Calculated properties

With transition-state theory on rev-vdW-DF2//r2SCAN+rVV10, we obtain for HfCl4 adsorbed on a full inhibitor layer of pyridine (bound by pyridine → C5H4N* + H*; 3.8 per nm²), less one molecule per cell, on bare TiSi2 (C54) (001) (surface cell area 1.57 nm², p = 10 Pa) (remark: not checked against measurements; the slab has a lower form; with estimated vibrations) a log10 θeq of the intact molecule at 250 °C, neglecting reactions of 0.0. With transition-state theory on r2SCAN+rVV10, we obtain for HfCl4 adsorbed on a full inhibitor layer of (dimethylamino)dimethyl(3,3,3-trifluoropropyl)silane (bound by SiMe2(C2H4CF3)(NMe2) → SiC6H13NF3* + CH3*; 1.3 per nm²) on bare W(110) (1.48 nm² cell, gas at 10 Pa) (remark: not checked against measurements; the inhibitors move aside, over an unknown barrier; with estimated vibrations) a log10 θeq of the intact molecule at 250 °C, neglecting reactions of 0.0. Calculations on H2O adsorbed on a full inhibitor layer of acetylacetone (enol) (bound by Hacac → C5H7O2* + ½ H2; 2.4 per nm²) on bare Pt(111) (1.67 nm² cell, gas at 10 Pa) with transition-state theory on rev-vdW-DF2//r2SCAN+rVV10 (remark: r2SCAN+rVV10 missed its lab check on layers' densities and losses) yield a log10 θeq of the intact molecule at 250 °C, neglecting reactions of -8.5. With transition-state theory on optB88-vdW//r2SCAN+rVV10, we obtain for Mo(CO)6 adsorbed on a full inhibitor layer of butylamine (bound by BuNH2 → C4H10N* + ½ H2; 5.6 per nm²), less one molecule per cell, on bare TiN(100) surface (surface cell area 1.78 nm², p = 10 Pa) (remark: not checked against measurements; the adsorbed precursor has a lower state, perhaps behind a barrier; with estimated vibrations) a log10 θeq of the intact molecule at 250 °C, neglecting reactions of -10.2. Calculations on dicarbonyl(methylcyclopentadienyl)(nitrosyl)molybdenum adsorbed on amorphous WO3 with 4.1 OH per nm² (a model of tungsten's native oxide) (1.46 nm² cell, gas at 10 Pa) with transition-state theory on HSE06-D3(BJ)//r2SCAN+rVV10 (remark: not checked against measurements; one patch of a glass that a learned potential made) yield a log10 θeq of the intact molecule at 250 °C, neglecting reactions of -7.6. Calculations on HfCl4 adsorbed on a full inhibitor layer of (dimethylamino)trimethylsilane (bound by SiMe3(NMe2) → SiC5H14N* + ½ H2; 1.9 per nm²), less one molecule per cell, on bare Cu(110) surface (surface cell area 1.08 nm², p = 10 Pa) with transition-state theory on optB88-vdW//r2SCAN+rVV10 (remark: not checked against measurements; the inhibitors move aside, over an unknown barrier; with estimated vibrations) yield a log10 θeq of the intact molecule at 250 °C, neglecting reactions of 0.0. With transition-state theory on r2SCAN+rVV10, we obtain for bis(ethylcyclopentadienyl)ruthenium adsorbed on a full inhibitor layer of aniline (bound by aniline → C6H6N* + H*; 1.4 per nm²), less one molecule per cell, on SiO2 (amorphous, dried, strained exposed Si, 1.4 free OH/nm²) (surface cell area 1.45 nm², p = 10 Pa) (remark: not checked against measurements; crowded by its periodic images; one patch of a glass that a learned potential made; the slab has a lower form; with estimated vibrations) a log10 θeq of the intact molecule at 250 °C, neglecting reactions of -4.5. With transition-state theory on HSE06-D3(BJ)//r2SCAN+rVV10, we obtain for MoCl5 adsorbed on a full inhibitor layer of (dimethylamino)trimethylsilane (bound by SiMe3(NMe2) + H* → SiC3H9* + C2H7N; 2.7 per nm²) on a-MoO3 with 4.1 OH/nm² (Mo native oxide model) (surface cell area 1.46 nm², p = 10 Pa) (remark: not checked against measurements; a surface atom is drawn up, over an unknown barrier; one patch of a glass that a learned potential made; with estimated vibrations) a log10 θeq of the intact molecule at 400 °C, neglecting reactions of -11.8. Calculations on tris(acetylacetonato)ruthenium adsorbed on a full inhibitor layer of acetic acid (bound by AcOH → C2H3O2* + ½ H2; 7.6 per nm²), less one molecule per cell, on bare Ru(0001) surface (surface cell area 1.57 nm², p = 10 Pa) with transition-state theory on optB88-vdW//r2SCAN+rVV10 (remark: not checked against measurements; with estimated vibrations) yield a log10 θeq of the intact molecule at 250 °C, neglecting reactions of -3.3. With transition-state theory on optB88-vdW//r2SCAN+rVV10, we obtain for RuO4 adsorbed on Si(100)-(2×1) surface with one NH2 and one H per dimer and all NH2 groups aligned on one side of the row (surface cell area 1.18 nm², p = 10 Pa) (remark: not checked against measurements; a lower, reacted state exists; an electron probably moves on adsorption) a log10 θeq of the intact molecule at 250 °C, neglecting reactions of -3.7. Calculations on MoCl5 adsorbed on (0001) face of beta-Si3N4 carrying 6.0 silicon-hydrogen bonds and 6.0 NH groups per square nanometre (surface cell area 1.50 nm², p = 10 Pa) with transition-state theory on rev-vdW-DF2//r2SCAN+rVV10 (remark: not checked against measurements; includes a rearrangement of the surface; the adsorbed molecule has a nearly broken bond) yield a log10 θeq of the intact molecule at 250 °C, neglecting reactions of -11.3. Calculations on HfCl4 adsorbed on a full inhibitor layer of butanethiol (bound by BuSH → C4H9S* + H*; 3.6 per nm²) on bare Si-Co-Si-terminated CoSi2(111) surface (surface cell area 1.10 nm², p = 10 Pa) with transition-state theory on optB88-vdW//r2SCAN+rVV10 (remark: not checked against measurements; with estimated vibrations) yield a log10 θeq of the intact molecule at 250 °C, neglecting reactions of -8.1. With transition-state theory on rev-vdW-DF2//r2SCAN+rVV10, we obtain for tetrakis(dimethylamido)hafnium adsorbed on a full inhibitor layer of (dimethylamino)trimethylsilane (bound by SiMe3(NMe2) → SiC5H14N* + ½ H2; 1.9 per nm²) on bare Ir(111) (1.59 nm² cell, gas at 10 Pa) (remark: not checked against measurements; with estimated vibrations) a log10 θeq of the intact molecule at 250 °C, neglecting reactions of -9.2. With transition-state theory on rev-vdW-DF2//r2SCAN+rVV10, we obtain for HfCl4 adsorbed on a full inhibitor layer of aniline (bound by aniline + OH* → C6H6N* + H2O; 3.3 per nm²) on hydroxyl-covered hexagonal La2O3(0001) (OH coverage 10.0 nm⁻²) (surface cell area 1.20 nm², p = 10 Pa) (remark: not checked against measurements; the slab has a lower form; the surface has many forms, and lower ones may exist; with estimated vibrations) a log10 θeq of the intact molecule at 250 °C, neglecting reactions of -10.4. Calculations on bis(cyclopentadienyl)ruthenium adsorbed on HfO2 (amorphous, bare surface) (surface cell area 1.19 nm², p = 10 Pa) with transition-state theory on optB88-vdW//r2SCAN+rVV10 (remark: not checked against measurements; one patch of a glass that a learned potential made) yield a log10 θeq of the intact molecule at 250 °C, neglecting reactions of -2.7. With transition-state theory on r2SCAN+rVV10, we obtain for MoF6 adsorbed on a full inhibitor layer of ethanol (bound by EtOH → C2H5O* + ½ H2; 5.9 per nm²) on bare Mo(110) surface (surface cell area 1.54 nm², p = 10 Pa) (remark: not checked against measurements; the adsorbed precursor is ionized, so this holds only at about one per cell; with estimated vibrations) a log10 θeq of the intact molecule at 400 °C, neglecting reactions of 0.0.